When the Si<sub>2</sub>N<sub>2</sub>O(010)/BeO(11-20) heterointerface is calculated with r2SCAN+rVV10 with HSE06 band edges, the valence band offset E<sub>v</sub>(Si<sub>2</sub>N<sub>2</sub>O) − E<sub>v</sub>(BeO) is 1.84 eV and the conduction band offset E<sub>c</sub>(Si<sub>2</sub>N<sub>2</sub>O) − E<sub>c</sub>(BeO) is -1.10 eV.
When Nb<sub>3</sub>Pt(100)/Sb<sub>2</sub>Se<sub>3</sub>(100) is calculated with r2SCAN+rVV10 with HSE06 band edges (remark: this method failed a lab check: a barrier's change between two metals on one substrate), the electron injection barrier is 0.341 eV and the hole injection barrier is 1.00 eV.
When the BaSiO<sub>3</sub>(001)/GaP(100) heterointerface is calculated with r2SCAN+rVV10 with HSE06 band edges, the valence band offset E<sub>v</sub>(BaSiO<sub>3</sub>) − E<sub>v</sub>(GaP) is -3.22 eV and the conduction band offset E<sub>c</sub>(BaSiO<sub>3</sub>) − E<sub>c</sub>(GaP) is 1.03 eV.
We ran DFT-r2SCAN on SiGe(110) contacted by IrGe and found that its interface energy E<sub>int</sub> is 0.555 J m-2.
We ran DFT-r2SCAN on CdSb-type zinc monoarsenide and found that its B<sub>0</sub> is 73 GPa.
When P6422 TaSi2(10-10) on I-43m Li3NbO4(110) is calculated with r2SCAN+rVV10, the minimum atom–atom distance between film and substrate is 2.01 angstrom and the potential step due to the interface dipole is 1.31 eV.
When Pd(111)/SrMg<sub>2</sub>Sb<sub>2</sub>(0001) is calculated with r2SCAN+rVV10 with HSE06 band edges (remark: this method failed a lab check: a barrier's change between two metals on one substrate), the electron injection barrier is 0.578 eV and the hole injection barrier is 0.717 eV.
We ran r2SCAN+rVV10 on Ag(111) on ZnAl2O4(001) (spinel structure) and found that its vertical distance across the interface is 2.57 angstrom.
When W<sub>2</sub>B(001)/SrSnO<sub>3</sub>(010) is calculated with r2SCAN+rVV10 with HSE06 band edges (remark: this method failed a lab check: a barrier's change between two metals on one substrate), the electron injection barrier is 0.188 eV and the hole injection barrier is 3.39 eV.
We ran r2SCAN+rVV10 on P63/mmc NbSe2(0001) on P6/mmm YSi2(11-20) and found that its work per unit area to separate the interface into two free surfaces is 0.899 J m-2, its minimum atom–atom distance between film and substrate is 2.88 angstrom and its work function difference (NbSe<sub>2</sub> minus YSi<sub>2</sub>) is 2.04 eV.
When TaSi<sub>2</sub>(10-10) grown on Cu<sub>2</sub>SiSe<sub>3</sub>(010) is calculated with r2SCAN+rVV10 (remark: this method failed a lab check: work of separation), the work per unit area to separate the interface into two free surfaces is 1.76 J m-2.
When BaSnO<sub>3</sub>(100) grown on PbS(100) is calculated with r2SCAN+rVV10, the work per unit area to separate the interface into two free surfaces is 1.74 J m-2, the minimum atom–atom distance between film and substrate is 2.51 angstrom and the potential step due to the interface dipole is 0.0712 eV.